Within HSE06+D3(BJ), TeS2 (space group P212121) is found to have a volume of 25.4 Å³/atom. Within MACE-MPA-0 (machine-learned potential), cubic SnHg₃S₄ (space group P4̄3m) is found to have a volume of 29.1 Å³/atom. monoclinic In₅GaAs₂Sb₄ (space group Cm) ((010)-plane biaxial strain: +0.5%) was studied in optPBE-vdW, where its volume equals 33.7 Å³/atom. Within r²SCAN, monoclinic K₂AgMnBr₆ (space group C2/m) (spin-restricted) is found to have a volume of 28.3 Å³/atom.